DFT results

GGA-PBEsol predicts that SnGeSi2O8 [P-1] has a volume of 9.2 Å³/atom.
GGA-PBEsol predicts that a rutile iridium oxide(001) slab (7.9 Å film) has a density of states within about 0.2 eV of the Fermi level of 0.857 states/eV per atom.
DFT-LDA gives a selenium(110) slab [Pbam] (7.2 Å film) (remark: doubtful) a density of states within about 0.2 eV of the Fermi level of 0.450 states/eV per atom.
r²SCAN gives a Ca2PI(11-20) slab [R-3m] (8.6 Å film) a surface energy of 0.77 J/m2.
MACE-MPA-0 (machine-learned potential) predicts that a beta-thorium tetrachloride(110) slab (17.9 Å film) has a surface energy of 0.16 J/m2.
GGA-PBEsol gives an isolated sheet of SnGeBi2Sb2Te8 (remark: doubtful: it includes the strain energy of another functional's geometry) an energy of mixing from SnBiSbTe4 and GeBiSbTe4 as such sheets of 3.171 meV/atom.
GGA-PBEsol predicts that Li2InAlSe4 [I-4] has a calculated widest gap near the Fermi level of 2.165 eV and a calculated gap between filled and empty levels of 2.165 eV.
SevenNet-0 (machine-learned potential) gives Sc5InO9 [Cm] a transverse speed of sound in a polycrystal of 3.485 km/s and an elastic Debye temperature of 511.8 K.